Computed values

Q: What does r2SCAN+rVV10 give for a surface Si atom (bonded to 3 Si, and to F of the adsorbate; level with the adsorbate-free surface's top heavy atom; one of 2 alike) beside reacted XeF2 (split into Xe (with no bond to the surface) and 2 × F (on Si)) on Si(110) slab with every first-layer Si singly terminated by H (0.80 nm⁻² coverage) (remark: other products may be lower)?
A: The length of the shortest silicon–silicon bond is 2.34 Å, the Si-Si bond length (max) is 2.35 Å and the Si–F(ads) bond length is 1.62 Å.